Calculated properties

PBEsol ΔSCF on r2SCAN+rVV10 geometries gives a surface O atom (bonded to H and 2 Hf, and to Hf of the adsorbate; donating an H bond to O; 0.5 Å below the adsorbate-free surface's top heavy atom) beside intact adsorbed HfCl4 on hydroxylated m-HfO₂(001) slab with 7.6 bridge-bonded OH per nm² of surface (coverage 0.95 per nm²) (remark: its lab check passed, but had no case like this; partly dissociated, with a bond stretched by over 18%) a core-level O 1s binding energy (from the vacuum level of the adsorbate-free surface, calibrated to one measured line) of 536.65 eV and a core-level O 1s binding-energy shift (relative to the substrate's own line) of 1.24 eV. PBEsol ΔSCF on r2SCAN+rVV10 geometries predicts that a surface O atom (bonded to H and Si, and to Y of the adsorbate; donating an H bond to O; 0.1 Å above the adsorbate-free surface's top heavy atom) beside intact adsorbed Y(EtCp)3 on α-cristobalite SiO₂(101) slab with single (Q3) silanols at a coverage of 4.9 nm⁻² (coverage 0.61 per nm²) (remark: its lab check passed, but had no case like this) has a core-level O 1s binding energy (from the vacuum level of the adsorbate-free surface, calibrated to one measured line) of 538.52 eV and a core-level O 1s binding-energy shift (relative to the substrate's own line) of 0.58 eV.